- AlGa5N6 [Cm], zinc incorporated on the gallium sublattice (Zn(Ga)) (site 3 of 5), 10% Zn: HSEsol calculated widest band gap in the vicinity of the Fermi level 2.507 eV, calculated occupied-unoccupied gap 0.000 eV, total magnetic moment per cell 0.993 μ_B, largest single-site spin moment (m_max) 0.201 μ_B
- Bi2Ca(001) surface [Cmcm], 4.5 Å film: optB88-vdW surface energy per unit area 0.59 J m-2
- WMoSb2 [P-6m2]: DFT (PBE) (remark: without LO-TO splitting) highest optical phonon frequency at Γ 234 cm⁻¹
- Hf3S3Te2Se, sheet: DFT (PBE) (remark: doubtful: the cell and its end members may not have kept one structure) mixing enthalpy ΔH_mix with respect to HfSTe and HfSSe in the same 2D structure 1.276 meV/atom
- zinc blende AlP [F-43m]: PBE+D3(BJ) electron effective mass 0.32 m₀
- AlCoRu(001) surface [Cmcm], 10.6 Å film: DFT (PBEsol) calculated Eg 0.00 eV
- BiSb3S2Te4 [Cm], neutral Te vacancy (site 3 of 4), 30-atom cell, from the pure elements: PET-OMAD-S+D3(BJ) (machine-learned potential) defect formation energy 1.65 eV
- karrooite (Ti2MgO5), (001) surface, 5.1 Å film: DFT (PBE) electron affinity χ 3.26 eV
- MoSeTe [Pmn21]: r²SCAN+D3(BJ) a-axis length 3.375 Å, unit cell dimension b 6.114 Å, lattice constant c 13.95 Å, density ρ 6.980 g/cm^3, ⟨dNN⟩ 2.602 Å, average spacing between neighboring layers 6.975 Å
- GaBSb2 [R3m]: DFT-LDA N(E) within ~0.4 eV of EF 0.087 states/eV per atom
- ZrTi2CN2(11-20) surface [P3m1], 4.6 Å film: r2SCAN meta-GGA work function Φ 3.33 eV
- InAlO3 [R3c], (11-20) surface, 10.3 Å film: vdW-DF-cx electron affinity χ 4.82 eV
- ordered Y2In0.5Al0.5N3 [P3m1]: r²SCAN+rVV10 calculated widest band gap in the vicinity of the Fermi level 1.145 eV, calculated occupied-unoccupied gap 1.145 eV
- ordered GaSb0.5As0.5 [P-4m2], neutral vacancy on the gallium sublattice (V(Ga)) (next to 2 As and 2 Sb), 24-atom cell, from the pure elements: DFT (PBEsol) (remark: doubtful: the cell isn't fully relaxed) defect formation energy 2.24 eV
- Zn2AsBr(11-20) surface [R3m], 8.1 Å film: HSE06 hybrid DFT electron affinity χ 3.57 eV
- Al2ScInO6 [R3]: DFT (PBE) (remark: doubtful: it includes the strain energy of another functional's geometry) E_f -2.69 eV per atom